Compound	Symmetry	Functional	Computed VBM–CBM gap [eV]
LaAg₂InO₄	P-3m1	B3PW91	2.09